[r²SCAN] Ba3Fe3Si2TaO14 (space group P321), Ta_{Si}[0] center, 46-atom cell (remark: not the ground state): average outward displacement of the defect's nearest neighbors = 0.205 Å, maximum host-atom displacement Δr_max = 0.320 Å
[HSE06] CaLa3Pt2 (space group Pmc21), La_{Ca}[0] center, 24-atom cell, from the pure elements (remark: doubtful: it includes the strain energy of another functional's geometry): E_form = -0.2 eV
[r2SCAN+SOC] SrZnGa2Sn(100) slab (space group Imm2), 6.7 Å film (remark: doubtful): D(E) averaged from about 0.2 eV below to about 0.2 eV above EF = 0.484 states/eV per atom
[HSE06] Al8PAs5Sb2 (space group Cm), Vac_{Sb}[0] center (site 1 of 2), 48-atom cell: theoretical largest spacing between adjacent energy levels near the Fermi level = 0.207 eV, theoretical occupied-unoccupied gap = 0.207 eV, net spin magnetic moment per cell = 1 Bohr magnetons, maximum atom-resolved spin moment = 0.135 Bohr magnetons
[PBEsol] Ti2W3(0001) slab (space group R-3m), 9.1 Å film: D(E) averaged from about 0.2 eV below to about 0.2 eV above EF = 1.272 states/eV per atom
[LDA] Mg4Au3Ga(110) slab (space group P4/mmm), 6.9 Å film (remark: doubtful: it includes the strain energy of another functional's geometry): surface formation energy = 1.1 J m⁻²
[PET-OMat-S (machine-learned potential)] VCrRuGa (space group F-43m): atomic volume = 14 Å³/atom
[r2SCAN+D3(BJ)] zirconium disulfide (space group C2/m), S_{Zr}[0] center (site 2 of 2), 36-atom cell, S-rich: E_form = 1.6 eV